Computed values

* Nb₂Ni (space group P6₃/mmc): DFT-r2SCAN lowest zone-centre optic mode frequency (negative when imaginary) 51.37 cm-1
* ZrNb₂C₂ (space group Immm): PET-MAD-S 1.6 (machine-learned potential) lowest zone-centre optic mode frequency (negative when imaginary) 168.3 cm-1
* Al3AsSb2 (space group P3m1): DFT-r2SCAN lowest zone-centre optic mode frequency (negative when imaginary) 50.48 cm-1, average lattice thermal conductivity at 300 K 38.94 W m-1 K-1, lattice thermal conductivity perpendicular to the c axis at 300 K 41.28 W m-1 K-1, c-axis lattice thermal conductivity at 300 K 34.26 W m-1 K-1, average lattice thermal conductivity of the isotopically pure crystal at 300 K 39.94 W m-1 K-1
* K3MgCoBiO6 (space group C2): DFT-r2SCAN lowest zone-centre optic mode frequency (negative when imaginary) 114.0 cm-1
* BaZnOSe (space group Cmcm): PET-MAD-S 1.6+D3(BJ) (machine-learned potential) lowest zone-centre optic mode frequency (negative when imaginary) 64.30 cm-1, average lattice thermal conductivity at 300 K 2.972 W m-1 K-1, average lattice thermal conductivity of the isotopically pure crystal at 300 K 2.999 W m-1 K-1
* Co₂Sn₂Ge (space group P3̄m1): DFT-HSE06 lowest zone-centre optic mode frequency (negative when imaginary) 78.93 cm-1
* HfZrMoCo (space group P4mm), on the lattice of HfZrMoRh: DFT-r2SCAN lowest zone-centre optic mode frequency (negative when imaginary) 90.64 cm-1
* Mg4HgSe2Te3 (space group Imm2): DFT-r2SCAN lowest zone-centre optic mode frequency (negative when imaginary) 22.43 cm-1